| formula | symmetry | case | method | remark | result |
|---|---|---|---|---|---|
| orthorhombic NpPt (010) surface | Cmcm | 10.3 Å film | GGA-PBEsol | - | work function 3.04 eV |
| tetragonal YPtAg₂ (100) surface | I4/mmm | 8.0 Å film | WC | - | calculated band gap 0.00 eV |
| IrB2 | Pmmn | (100) surface, 7.8 Å film | HSE | - | calculated band gap 0.00 eV |
| orthorhombic WRhPt | Imm2 | - | PET-OMat-S (machine-learned potential) | - | bulk modulus 281 GPa |
| hexagonal Ti₂TaZn₆ | P6/mmm | - | r²SCAN | - | lattice constant a 7.302 Å; lattice constant c 2.911 Å; density 8.265 g/cm³; mean distance to the nearest neighbour 2.559 Å; shortest distance between two atoms 2.420 Å |
| rhombohedral BaSrZnAl | R3m | - | HSE | doubtful: it includes the strain energy of another functional's geometry | formation energy -0.18 eV per atom |
| RuSn4 | Ccce | (010) surface, 11.8 Å film | MS0 | doubtful: it includes the strain energy of another functional's geometry | surface energy 0.69 J/m² |
| LaH₂Cl | - | two-dimensional (2D) nanosheet | r²SCAN | - | ionization energy 6.47 eV |